DFT results

PET-OMat-S (machine-learned potential) predicts that the indium aluminum nitride InAlN₂ [P3m1, no. 156] (under biaxial strain of -1% in the (0001) plane) (remark: without LO-TO splitting) has a highest optical phonon frequency at Γ of 703 cm^-1. PBEsol predicts that the titanium tungsten oxide TiWO₅ [I4mm, no. 107] has a calculated lowest direct band-gap energy E_dir of 0.690 eV.